DFT results

Formula, Space group, Case, Functional, Remark, Result
GePrZn, P6_3/mmc, (10-14) surface plane, RPBE, -, adsorption energy of O by RPBE -1.82 eV
Cr4Mo, I4/m, (121) surface plane, RPBE, -, adsorption energy of O by RPBE -1.63 eV; adsorption energy of C by RPBE 1.18 eV; adsorption energy of C less that of O by RPBE 2.81 eV
InPt2Te3, P-3m1, (0001) surface plane, RPBE, relaxed again to a c axis 11% longer than its try's, adsorption energy of O by RPBE 2.393 eV; adsorption energy of OOH by RPBE 3.97 eV; adsorption energy of O less that of OOH by RPBE -1.57 eV
BaGe3Pt, I4mm, (100) surface plane, RPBE, -, adsorption energy of O by RPBE -0.68 eV; adsorption energy of CO by RPBE -0.80 eV; adsorption energy of O less that of CO by RPBE 0.13 eV
B2Ir5Mg2Si, P4/mbm, (110) surface plane, RPBE, -, adsorption energy of O by RPBE -0.263 eV; adsorption energy of OOH by RPBE 2.19 eV; adsorption energy of O less that of OOH by RPBE -2.45 eV
Nd4Ni3Ga, Pmm2, (001) surface, RPBE, -, adsorption energy of O by RPBE -1.54 eV; adsorption energy of C by RPBE 1.98 eV; adsorption energy of C less that of O by RPBE 3.51 eV
CaLa3Fe4O12, Pm, (12-1) surface, RPBE, -, adsorption energy of O by RPBE 1.06 eV; adsorption energy of Cl by RPBE -0.66 eV; adsorption energy of O less that of Cl by RPBE 1.72 eV
TmNi2Ge2, I4/mmm, (103) surface, RPBE, -, adsorption energy of O by RPBE -0.88 eV; adsorption energy of CO by RPBE -1.12 eV; adsorption energy of O less that of CO by RPBE 0.24 eV
AsGaY2, Cmcm, (010) surface plane, RPBE, -, adsorption energy of O by RPBE -1.62 eV
Co4Ga3Ge, R3, (21-31) surface, RPBE, -, adsorption energy of O by RPBE 0.134 eV
Hf2CN, R-3m, (10-14) surface, RPBE, -, adsorption energy of O by RPBE 0.172 eV
Al2Fe3V, P-3m1, "(0001) surface plane, slab: large", RPBE, -, adsorption energy of O by RPBE -0.767 eV
FeMnSi2, P2_1, (100) surface plane, RPBE, -, adsorption energy of O by RPBE -0.372 eV
TiW7, Im-3m, (110) surface plane, RPBE, -, adsorption energy of O by RPBE -1.83 eV; adsorption energy of C by RPBE 0.93 eV; adsorption energy of C less that of O by RPBE 2.76 eV
jagüéite (Cu2Pd3Se4), -, -, RPBE, -, adsorption energy of O by RPBE 1.87 eV
GaMn6V5, Immm, (001) surface plane, RPBE, -, adsorption energy of O by RPBE -2.01 eV; adsorption energy of C by RPBE 1.10 eV; adsorption energy of C less that of O by RPBE 3.11 eV
CuHf, P4/nmm, (001) surface plane, RPBE, -, adsorption energy of O by RPBE -1.06 eV
Fe4Co3, R-3m, (11-20) surface, RPBE, -, adsorption energy of O by RPBE -0.522 eV
Ir3S8, R-3, (02-21) surface plane, RPBE, -, adsorption energy of O by RPBE 0.76 eV
CrB-type manganese monoboride, -, (111) surface plane, RPBE, -, adsorption energy of O by RPBE -0.67 eV
TiV3C2As2, P3m1, (0001) surface, RPBE, -, adsorption energy of O by RPBE -1.00 eV
niobium subcarbide (Nb2C), P-3m1, "(01-11) surface plane, slab: large", RPBE, -, adsorption energy of O by RPBE -2.81 eV
Mn5Ge3, P63/mcm, "(0001) surface, slab: large", RPBE, -, adsorption energy of O by RPBE -0.397 eV
AlMgY, P-62m, (11-21) surface plane, RPBE, -, adsorption energy of O by RPBE -2.71 eV